Calculated properties

tetragonal VIr, Ta substitutional on vanadium (Ta_V), substituted fraction x = 1/16 by r2SCAN meta-GGA => ΔE_sub -0.24 eV
half-Heusler TiPtGe, Ta substitutional on Ti (TaTi), substituted fraction x = 1/8 by LAK (remark: doubtful: it includes the strain energy of another functional's geometry) => ΔE_sub 1.84 eV
ZnSn2 (Fm-3m), Li substituting for Zn, 1 in 8 by r2SCAN meta-GGA (remark: doubtful) => ΔE_sub -0.80 eV
LaAg3Al2 (P6/mmm, No. 191), Pb substitutional on Al (PbAl), substituted fraction x = 1/12 by r2SCAN-L (remark: doubtful: it includes the strain energy of another functional's geometry) => ΔE_sub 0.93 eV